| formula | symmetry | functional | result |
|---|---|---|---|
| C4H6FKN2O6S | P-1 | r2SCAN+rVV10 | electron mass (at 18° from the normal to the ac plane) 7.7 m_e; electron mass (at 10° from [10−1]) 18 m_e |
| Ba2MgAu3Sb4 | P-4m2 | r2SCAN+rVV10 | quadrupole coupling size (Mg) 2.58 MHz; highest NQR line (Mg) 0.773 MHz |
| C3H10NI | P21/m | r2SCAN+rVV10 shifted to the HSE06 gap | refractive index at long wavelengths 1.70; electronic permittivity 2.91; refractive index at 589 nm 1.73; birefringence at long wavelengths 0.045; birefringence at 589 nm 0.049; Abbe number 34 |
| La5GaTe4 | I4/m | r2SCAN+rVV10 | states at the Fermi level 0.44 per eV per atom |